When the fluorine-hydrogen pair (F_O–H_i) in theta-aluminum(III) oxide (C2/m) (charge -1, spin 1/2, on the O site with 3 Al at a mean 1.83 Å, about C1 symmetry, nucleus: H with 2 Al at 1.65 to 1.66 Å, part of the defect, 2.86 Å from the atom with the most spin) is calculated with HSE (remark: this charge is never the stable one), the isotropic ¹H hyperfine coupling a is 10.7 MHz, the axial ¹H hyperfine coupling b (A∥ = a + 2b) is 4.26 MHz, the net spin on the atom (in its Voronoi cell) is 0.032 electrons, the net s spin on the atom (in its PAW sphere) is 0.003 electrons and the net p spin on the atom (in its PAW sphere) is 0.001 electrons.
When the lithium-hydrogen pair (Li_Mg–H_i) in rock-salt magnesium monoxide (charge -1, spin 1/2, about C3v symmetry, nucleus: H with 1 Li at 1.69 Å, 3 O at 1.90 Å and 3 Mg at 1.97 Å, part of the defect and with the most spin) is calculated with r²SCAN on HSE06 geometries (remark: this charge is never the stable one), the isotropic ¹H hyperfine coupling a is 1211 MHz, the axial ¹H hyperfine coupling b (A∥ = a + 2b) is 7.11 MHz and the net spin on the atom (in its Voronoi cell) is 0.516 electrons.